transition-state theory with Eckart tunneling on PBE0-D3(BJ)//ωB97X-D3(BJ) run on gas-phase silylation Ta((CH3)3CN)(N(CH3)2)3 + SiH2Cl2 → Ta((CH3)3CN)(N(CH3)2)2(SiHCl2) + HN(CH3)2 (remark: not checked against measurements) finished: log10(k∞/cm³ molecule⁻¹ s⁻¹) at 100 °C = -25.3, log10(k∞/cm³ molecule⁻¹ s⁻¹) at 200 °C = -23.2, log10(k∞/cm³ molecule⁻¹ s⁻¹) at 300 °C = -21.8, log10(k∞/cm³ molecule⁻¹ s⁻¹) at 400 °C = -20.8
transition-state theory with Eckart tunneling on r2SCAN-D4//ωB97X-D3(BJ) run on gas-phase conversion of Nb(CH3)3Cl2 to Nb(HCOO)(CH3)2Cl2 via protonolysis by HCOOH with release of CH4 (remark: the same calculation in ωB97M-V missed its lab check on rates) finished: log10(k∞/cm³ molecule⁻¹ s⁻¹) at 100 °C = -16.3, log10(k∞/cm³ molecule⁻¹ s⁻¹) at 200 °C = -16.1, log10(k∞/cm³ molecule⁻¹ s⁻¹) at 300 °C = -15.9, log10(k∞/cm³ molecule⁻¹ s⁻¹) at 400 °C = -15.8
transition-state theory with Eckart tunneling on PW6B95-D3(BJ)//ωB97X-D3(BJ) run on gas-phase ligand exchange Sc(Me-amd)Cp2 + SiH2Cl2 → ScCp2Cl + SiH2ClN(C(CH3)(NCH3))(CH3), Me-amd: N,N'-dimethylacetamidinate (remark: not checked against measurements) finished: log10(k∞/cm³ molecule⁻¹ s⁻¹) at 100 °C = -19.0, log10(k∞/cm³ molecule⁻¹ s⁻¹) at 200 °C = -18.7, log10(k∞/cm³ molecule⁻¹ s⁻¹) at 300 °C = -18.4, log10(k∞/cm³ molecule⁻¹ s⁻¹) at 400 °C = -18.2
transition-state theory with Eckart tunneling on r2SCAN-D4//ωB97X-D3(BJ) run on gas-phase reaction CoCp(CO)2 + SiCl(OSiH3)3 → CoCl(CO)2 + Si(OSiH3)3(cyclo[CHCHCHCHCH]), second reactant: a molecular model of a chloride; surface modeled: silica (remark: not checked against measurements; needs a change of spin, so may be far slower; another path, which needs no crossing of spins, may set the rate) finished: log10 of the triplet-channel high-pressure limiting rate coefficient in cm³ molecule⁻¹ s⁻¹ at 100 °C = -42.0, log10 of the triplet-channel high-pressure limiting rate coefficient in cm³ molecule⁻¹ s⁻¹ at 200 °C = -36.5, log10 of the triplet-channel high-pressure limiting rate coefficient in cm³ molecule⁻¹ s⁻¹ at 300 °C = -32.9, log10 of the triplet-channel high-pressure limiting rate coefficient in cm³ molecule⁻¹ s⁻¹ at 400 °C = -30.3
transition-state theory with Eckart tunneling on PW6B95-D3(BJ)//ωB97X-D3(BJ) run on vapor-phase conversion of SiH2Cl2 and GeH3 into SiH2Cl and GeH3Cl by an abstraction mechanism finished: log10(k∞/cm³ molecule⁻¹ s⁻¹) at 100 °C = -24.9, log10(k∞/cm³ molecule⁻¹ s⁻¹) at 200 °C = -22.4, log10(k∞/cm³ molecule⁻¹ s⁻¹) at 300 °C = -20.8, log10(k∞/cm³ molecule⁻¹ s⁻¹) at 400 °C = -19.6
transition-state theory with Eckart tunneling on PW6B95-D3(BJ)//ωB97X-D3(BJ) run on the gas-phase protolysis W(NH2)3F3 + NH3 → W(NH2)4F2 + HF (remark: the same calculation in ωB97M-V missed its lab check on rates) finished: log10(k∞/cm³ molecule⁻¹ s⁻¹) at 100 °C = -26.1, log10(k∞/cm³ molecule⁻¹ s⁻¹) at 200 °C = -23.5, log10(k∞/cm³ molecule⁻¹ s⁻¹) at 300 °C = -21.8, log10(k∞/cm³ molecule⁻¹ s⁻¹) at 400 °C = -20.5
transition-state theory with Eckart tunneling on r2SCAN-D4//ωB97X-D3(BJ) run on the gas-phase protolysis Al(C2H5)2Cl + HCl → Al(C2H5)Cl2 + C2H6 (remark: the same calculation in ωB97M-V missed its lab check on rates) finished: log10(k∞/cm³ molecule⁻¹ s⁻¹) at 100 °C = -11.3, log10(k∞/cm³ molecule⁻¹ s⁻¹) at 200 °C = -11.7, log10(k∞/cm³ molecule⁻¹ s⁻¹) at 300 °C = -11.9, log10(k∞/cm³ molecule⁻¹ s⁻¹) at 400 °C = -12.1
transition-state theory with Eckart tunneling on ωB97M-V//ωB97X-D3(BJ) run on the gas-phase ligand exchange Sn(N(CH3)2)4 + BH3 → SnH(N(CH3)2)3 + BH2N(CH3)2 (remark: not checked against measurements; in ωB97M-V at 300 °C it's limited by collisions, so only an upper bound; overstated, as the saddle lies below the reactants) finished: log10(k∞/cm³ molecule⁻¹ s⁻¹) at 100 °C = -9.2, log10(k∞/cm³ molecule⁻¹ s⁻¹) at 200 °C = -9.2, log10(k∞/cm³ molecule⁻¹ s⁻¹) at 300 °C = -9.1, log10(k∞/cm³ molecule⁻¹ s⁻¹) at 400 °C = -9.1
transition-state theory with Eckart tunneling on PBE0-D3(BJ)//ωB97X-D3(BJ) run on the gas-phase ligand exchange Ta(CH3)3Cl2 + GeH4 → TaH(CH3)3Cl + GeH3Cl (remark: not checked against measurements) finished: log10(k∞/cm³ molecule⁻¹ s⁻¹) at 100 °C = -31.3, log10(k∞/cm³ molecule⁻¹ s⁻¹) at 200 °C = -27.5, log10(k∞/cm³ molecule⁻¹ s⁻¹) at 300 °C = -25.0, log10(k∞/cm³ molecule⁻¹ s⁻¹) at 400 °C = -23.2
transition-state theory with Eckart tunneling on PBE0-D3(BJ)//ωB97X-D3(BJ) run on gas-phase protolysis TaH3Cp2 + HCOOH → TaH3(HCOO)Cp + CpH (remark: the same calculation in ωB97M-V missed its lab check on rates; part of the path wasn't followed, so the barrier may be higher) finished: log10(k∞/cm³ molecule⁻¹ s⁻¹) at 100 °C = -34.3, log10(k∞/cm³ molecule⁻¹ s⁻¹) at 200 °C = -30.0, log10(k∞/cm³ molecule⁻¹ s⁻¹) at 300 °C = -27.2, log10(k∞/cm³ molecule⁻¹ s⁻¹) at 400 °C = -25.2
transition-state theory with Eckart tunneling on PBE0-D3(BJ)//ωB97X-D3(BJ) run on gas-phase conversion of MoHCl4 to MoH2Cl3 via protonolysis by H2 with release of HCl (remark: the same calculation in ωB97M-V missed its lab check on rates; a lower saddle may exist) finished: log10(k∞/cm³ molecule⁻¹ s⁻¹) at 100 °C = -24.4, log10(k∞/cm³ molecule⁻¹ s⁻¹) at 200 °C = -21.8, log10(k∞/cm³ molecule⁻¹ s⁻¹) at 300 °C = -20.0, log10(k∞/cm³ molecule⁻¹ s⁻¹) at 400 °C = -18.8
transition-state theory with Eckart tunneling on ωB97M-V//ωB97X-D3(BJ) run on gas-phase protolysis MoH2(EtCp)2 + HCl → MoH(EtCp)2Cl + H2 (remark: this method missed its lab check on rates) finished: log10(k∞/cm³ molecule⁻¹ s⁻¹) at 100 °C = -28.2, log10(k∞/cm³ molecule⁻¹ s⁻¹) at 200 °C = -25.0, log10(k∞/cm³ molecule⁻¹ s⁻¹) at 300 °C = -22.9, log10(k∞/cm³ molecule⁻¹ s⁻¹) at 400 °C = -21.4
transition-state theory with Eckart tunneling on PBE0-D3(BJ)//ωB97X-D3(BJ) run on the gas-phase reaction MoH2Cp2 + Si(NH2)(OSiH3)3 → MoH(NHSi(OSiH3)3)Cp2 + H2, second reactant: a molecular model of an amino group on oxide; surface modeled: silicon oxynitride (remark: not checked against measurements) finished: log10(k∞/cm³ molecule⁻¹ s⁻¹) at 100 °C = -47.8, log10(k∞/cm³ molecule⁻¹ s⁻¹) at 200 °C = -41.4, log10(k∞/cm³ molecule⁻¹ s⁻¹) at 300 °C = -37.2, log10(k∞/cm³ molecule⁻¹ s⁻¹) at 400 °C = -34.2
transition-state theory with Eckart tunneling on PBE0-D3(BJ)//ωB97X-D3(BJ) run on gas-phase ligand exchange between WO2Cl2 and SiH2Cl2 to form WH(O)2Cl and SiHCl3 (remark: not checked against measurements) finished: log10(k∞/cm³ molecule⁻¹ s⁻¹) at 100 °C = -28.5, log10(k∞/cm³ molecule⁻¹ s⁻¹) at 200 °C = -25.7, log10(k∞/cm³ molecule⁻¹ s⁻¹) at 300 °C = -23.8, log10(k∞/cm³ molecule⁻¹ s⁻¹) at 400 °C = -22.5
transition-state theory with Eckart tunneling on PBE0-D3(BJ)//ωB97X-D3(BJ) (ωB97X-V for some structures) run on the gas-phase protolysis RuOF4 + HCOOH → RuO(HCOO)F3 + HF (remark: the same calculation in ωB97M-V missed its lab check on rates; overstated, as the saddle lies below the reactants) finished: log10(k∞/cm³ molecule⁻¹ s⁻¹) at 100 °C = -11.9, log10(k∞/cm³ molecule⁻¹ s⁻¹) at 200 °C = -12.4, log10(k∞/cm³ molecule⁻¹ s⁻¹) at 300 °C = -12.7, log10(k∞/cm³ molecule⁻¹ s⁻¹) at 400 °C = -12.8
transition-state theory with Eckart tunneling on CCSD(T)//ωB97X-D3(BJ) run on gas-phase conversion of SiHI2CH3 to SiHI3 via protonolysis by HI with release of CH4 (remark: the same calculation in ωB97M-V missed its lab check on rates; its basis overbinds saddles with such heavy atoms, so the barrier is probably too low) finished: log10(k∞/cm³ molecule⁻¹ s⁻¹) at 100 °C = -41.2, log10(k∞/cm³ molecule⁻¹ s⁻¹) at 200 °C = -35.3, log10(k∞/cm³ molecule⁻¹ s⁻¹) at 300 °C = -31.5, log10(k∞/cm³ molecule⁻¹ s⁻¹) at 400 °C = -28.8
transition-state theory with Eckart tunneling on PBE0-D3(BJ)//ωB97X-D3(BJ) run on gas-phase ligand exchange between Co(CH2CHCH2)(CO)3 and TiCl4 to form CoCl(CO)3 and Ti(CH2CHCH2)Cl3 (remark: not checked against measurements; needs a change of spin, so may be far slower; another path, which needs no crossing of spins, may set the rate) finished: log10 of the triplet-channel high-pressure limiting rate coefficient in cm³ molecule⁻¹ s⁻¹ at 100 °C = -25.3, log10 of the triplet-channel high-pressure limiting rate coefficient in cm³ molecule⁻¹ s⁻¹ at 200 °C = -22.7, log10 of the triplet-channel high-pressure limiting rate coefficient in cm³ molecule⁻¹ s⁻¹ at 300 °C = -21.0, log10 of the triplet-channel high-pressure limiting rate coefficient in cm³ molecule⁻¹ s⁻¹ at 400 °C = -19.9
transition-state theory with Eckart tunneling on PW6B95-D3(BJ)//ωB97X-D3(BJ) run on gas-phase oxidative addition CuCp + CH3CH2I → Cu(C2H5)CpI (remark: the same calculation in ωB97M-V missed its lab check on rates; overstated, as the saddle lies below the reactants; may be far slower at low pressure; backside and radical paths weren't searched) finished: log10(k∞/cm³ molecule⁻¹ s⁻¹) at 100 °C = -9.6, log10(k∞/cm³ molecule⁻¹ s⁻¹) at 200 °C = -9.9, log10(k∞/cm³ molecule⁻¹ s⁻¹) at 300 °C = -10.4, log10(k∞/cm³ molecule⁻¹ s⁻¹) at 400 °C = -10.9
transition-state theory with Eckart tunneling on PBE0-D3(BJ)//ωB97X-D3(BJ) run on gas-phase conversion of Al(CH3)Cl2 to AlCl3 via protonolysis by HCl with release of CH4 (remark: the same calculation in ωB97M-V missed its lab check on rates) finished: log10(k∞/cm³ molecule⁻¹ s⁻¹) at 100 °C = -13.9, log10(k∞/cm³ molecule⁻¹ s⁻¹) at 200 °C = -13.8, log10(k∞/cm³ molecule⁻¹ s⁻¹) at 300 °C = -13.7, log10(k∞/cm³ molecule⁻¹ s⁻¹) at 400 °C = -13.6
transition-state theory with Eckart tunneling on PBE0-D3(BJ)//ωB97X-D3(BJ) run on gas-phase protolysis RuCp2 + CH3CH2OH → Ru(CH3CH2O)Cp + CpH (remark: the same calculation in ωB97M-V missed its lab check on rates) finished: log10(k∞/cm³ molecule⁻¹ s⁻¹) at 100 °C = -42.5, log10(k∞/cm³ molecule⁻¹ s⁻¹) at 200 °C = -35.4, log10(k∞/cm³ molecule⁻¹ s⁻¹) at 300 °C = -31.5, log10(k∞/cm³ molecule⁻¹ s⁻¹) at 400 °C = -28.8
transition-state theory with Eckart tunneling on r2SCAN-D4//ωB97X-D3(BJ) run on the gas-phase silylation IrCl3 + SiH2Cl2 → Ir(SiHCl2)Cl2 + HCl (remark: not checked against measurements; overstated, as the saddle lies below the reactants; strong spin-orbit coupling is left out) finished: log10(k∞/cm³ molecule⁻¹ s⁻¹) at 100 °C = -9.6, log10(k∞/cm³ molecule⁻¹ s⁻¹) at 200 °C = -9.5, log10(k∞/cm³ molecule⁻¹ s⁻¹) at 300 °C = -9.5, log10(k∞/cm³ molecule⁻¹ s⁻¹) at 400 °C = -9.6
transition-state theory with Eckart tunneling on ωB97M-V//ωB97X-D3(BJ) run on gas-phase conversion of SiHCl2OH to SiHCl(OH)2 via protonolysis by H2O with release of HCl (remark: this method missed its lab check on rates; part of the path wasn't followed, so the barrier may be higher) finished: log10(k∞/cm³ molecule⁻¹ s⁻¹) at 100 °C = -21.8, log10(k∞/cm³ molecule⁻¹ s⁻¹) at 200 °C = -20.1, log10(k∞/cm³ molecule⁻¹ s⁻¹) at 300 °C = -19.1, log10(k∞/cm³ molecule⁻¹ s⁻¹) at 400 °C = -18.3
transition-state theory with Eckart tunneling on r2SCAN-D4//ωB97X-D3(BJ) run on gas-phase protolysis MoO2(acac)2 + HI → MoO2(acac)I + Hacac, Hacac: acetylacetone (enol), acac: acetylacetonate (remark: the same calculation in ωB97M-V missed its lab check on rates) finished: log10(k∞/cm³ molecule⁻¹ s⁻¹) at 100 °C = -20.9, log10(k∞/cm³ molecule⁻¹ s⁻¹) at 200 °C = -19.5, log10(k∞/cm³ molecule⁻¹ s⁻¹) at 300 °C = -18.5, log10(k∞/cm³ molecule⁻¹ s⁻¹) at 400 °C = -17.9
transition-state theory with Eckart tunneling on ωB97M-V//ωB97X-D3(BJ) run on gas-phase conversion of InH(CH3)2 to InH2(CH3) via protonolysis by H2 with release of CH4 (remark: this method missed its lab check on rates) finished: log10(k∞/cm³ molecule⁻¹ s⁻¹) at 100 °C = -31.5, log10(k∞/cm³ molecule⁻¹ s⁻¹) at 200 °C = -27.5, log10(k∞/cm³ molecule⁻¹ s⁻¹) at 300 °C = -24.9, log10(k∞/cm³ molecule⁻¹ s⁻¹) at 400 °C = -22.9